DFT results

## gas-phase reaction HfCpCl3 + Si(NH2)4 → Hf(NH2)CpCl2 + SiCl(NH2)3, second reactant: a molecular model of an amino group; surface modeled: silicon nitride
ωB97X-D3(BJ) results
newly formed Hf–N bond distance in product 1: 2.02 Å
Mayer bond order (MBO) of the newly formed Hf–N bond in the first product: 1.19
Hf Hirshfeld charge (first product): 0.59 e
r(Si–Cl) for the bond formed in the second product: 2.07 Å
Mayer bond order (MBO) of the newly formed Si–Cl bond in the second product: 1.10
Hirshfeld atomic charge of Si in the second reaction product: 0.44 e